HSE06+D3(BJ) run on Te2Se (R3m) finished: theoretical Eg = 0.76 eV
DFT-PBEsol run on ZrTeS4, neutral zirconium on the tellurium site (Zr_Te) in a sheet, simulation box of 36 atoms finished: ionisation energy = 6.22 eV
DFT (LDA) run on CaAgRhH6 (F-43m), nickel substitutional on rhodium (Ni_Rh), 1 of 4 replaced finished: theoretical widest band gap in the vicinity of the Fermi level = 1.756 eV, theoretical energy of the lowest unoccupied state relative to the highest occupied state = 0.000 eV
DFT-PBEsol run on Fr2SnI4 (I4/mmm) finished: cell volume per atom = 51.6 Å³/atom